First-principles data

## inward migration of N at the mixed Si/Ti-terminated (131) surface of C54-TiSi2, axes a < b < c, the most weakly bound atom of an adsorbed layer of 5.4 N atoms/nm² (4 per cell), with the others left on the surface, from its most stable site up to 2.15 Å deep to that 2.15 to 4.3 Å deep
RPBE + harmonic transition-state theory on rescaled rev-vdW-DF2 geometries and vibrations results
remark: not checked against measurements; metastable, as a structure with a displaced host atom lies lower
lg(k/s⁻¹) at 200 °C: -7.2
lg(k/s⁻¹) at 300 °C: -3.7
lg(k/s⁻¹) at 400 °C: -1.2

## outward H diffusion step at the TiSi(210) surface terminated by Si and Ti, axes b < c < a, the most weakly bound atom of an adsorbed layer of 10.3 H atoms/nm² (10 per cell), with the others left on the surface, from its most stable site 2.15 to 4.3 Å deep to that up to 2.15 Å deep, no tunneling
rev-vdW-DF2 + harmonic transition-state theory results
remark: not checked against measurements; the saddle leads to a state with another adatom moved
lg(k/s⁻¹) at 200 °C: 4.7
lg(k/s⁻¹) at 300 °C: 6.2
lg(k/s⁻¹) at 400 °C: 7.3